{"compound": "RbAlAs2S5", "space_group": "C2, No. 5", "method": "r2SCAN+rVV10", "magnetization M [μB/atom]": 0.0}
{"compound": "Na2CdO2", "space_group": "Pnma, No. 62", "method": "DFT-r2SCAN", "formation energy [eV/atom]": -1.3}
{"compound": "Cs2Ag2HfTe4", "space_group": "P4_2/mcm, No. 132", "system": "spin polarisation off", "method": "DFT-PBE", "calculated electronic band gap [eV]": 1.6}
{"compound": "CsLu3O5", "space_group": "Cmcm, No. 63", "method": "r2SCANh", "formation energy [eV/atom]": -3.3}